Al4 Au3 Mg1 Y2 [P-4m2, no. 115] | DFT (r2SCAN) | bare plasma frequency ωpl: 5.08 eV | square root of the mean-square Fermi velocity: 6.80 ×10⁵ m/s | product of electrical resistivity ρ and carrier mean free path λ: 13.7 ×10⁻¹⁶ Ω m² | ħω_p,min: 4.14 eV | largest principal value of ωp: 5.49 eV | ρ × λ (best axis): 11.8 ×10⁻¹⁶ Ω m²
B1 Mg2 P1 Pd6 [P-1, no. 2] | DFT (r2SCAN) | bare plasma frequency ωpl: 3.86 eV | square root of the mean-square Fermi velocity: 4.89 ×10⁵ m/s | product of electrical resistivity ρ and carrier mean free path λ: 17.9 ×10⁻¹⁶ Ω m² | ħω_p,min: 2.82 eV | largest principal value of ωp: 4.50 eV | ρ × λ (best axis): 14.3 ×10⁻¹⁶ Ω m²